Interstitial Mg in Zn3Te2Se [Cc] was studied in r²SCAN+rVV10, where its excess volume of the cell with one added Mg atom over the pristine cell equals 29.2 Å³ and its ΔM$_{tot}$ of the cell on adding one Mg atom equals 0.00 μ_B.

Within HSEsol, Rb$_8$Na$_{16}$Sb$_8$Se$_{31}$S [Cm] is found to have a formation energy per atom of -0.88 eV/atom.

Within r²SCAN+rVV10, the (10$\bar{1}$4) RbSbTe$_2$ surface [R$\bar{3}$m] is found to have a surface energy per unit area of 0.25 J/m^2.

Within DFT (PBEsol), Ta$_5$NbC$_6$ [C2/m] is found to have a mean atomic volume of 10.9 Å³/atom.

ZnTaO$_3$ [P$\bar{1}$] was studied in hybrid DFT (HSE06), where its computed VBM–CBM gap equals 1.22 eV.

PdV$_2$O$_6$ [C2/c] was studied in r²SCAN+U, where its formation energy per atom equals -1.91 eV/atom.

the (110) ZrSi$_2$O$_6$ surface [C2/c] was studied in DFT (r2SCAN), where its energy change upon H$_2$O adsorption on a metal or metalloid ion equals -1.25 eV, its energy change upon NH$_3$ adsorption on a metal or metalloid ion equals -1.25 eV and its H$_2$O adsorption energy minus NH$_3$ adsorption energy on a metal/metalloid cation equals 0.00 eV.

U$_2$NiC$_3$ [Pnma] was studied in DFT (r2SCAN), where its modulus of rigidity (G) equals 88 GPa and its tensile modulus equals 225 GPa.

Within DFT (r2SCAN), Mg$_2$Pt$_2$Ga [Immm] is found to have a volumetric mass density of 9.76 g/cm³, an energy relative to competing phases of -2 meV per atom, an E$_{coh}$ of 4.36 eV/atom and an electronic density of states at the Fermi level N(E$_F$) of 0.29 per eV per atom.

FeRh$_5$Al$_4$ [P4/mmm] was studied in DFT (r2SCAN), where its formation energy per atom equals -0.98 eV/atom.

the (201) Fe$_3$NiSi surface [P2$_1$3] was studied in DFT (r2SCAN), where its surface energy per unit area equals 2.30 J/m^2.

the (012) Pd$_{13}$B$_2$ surface [P$\bar{1}$] was studied in RPBE, where its work function equals 4.68 eV.

In experiments on AgAlP2Se6 (monoclinic), the band gap is 2.42 eV. AgAlP$_2$Se$_6$ [C2] was studied in hybrid DFT (HSE06), where its computed VBM–CBM gap equals 1.99 eV.

Within DFT (r2SCAN), interstitial Si in Hf11N12 [P-1] (remark: with the framework broken) is found to have a single-atom silicon binding energy in the host of -3.95 eV.

Within HSE06 with spin-orbit coupling where it matters, at 300 K, chalcopyrite MgGeP$_2$ is found to have a HSE06 density-of-states hole mass m$_{dh}$ of 0.43 m₀.

Within r²SCAN+U, CrThSbO$_6$ [P$\bar{3}$1c] is found to have a modulus of rigidity (G) of 72 GPa and a tensile modulus of 192 GPa.